{"compound": "(Al, Li)-codoped rock-salt MgO (1 Al and 1 Li replacing Mg, 16 formula units)", "system": "lowest-energy arrangement found, stress-free, space group I4/mmm, pseudocubic axes with a ≤ b ≤ c, single domain at 0 K, clamped strain", "method": "LDA", "remark": "not checked against measurements; r2SCAN+rVV10 misses the rise in permittivity seen in real (Be,Mg)O films", "ε_r along b between E = −1 and +1 MV/cm": 10.1, "P(1 MV/cm) − P(0) along b [μC/cm2]": 0.81, "charged energy density for a b-axis field of 1 MV/cm [J/cm³]": 0.40}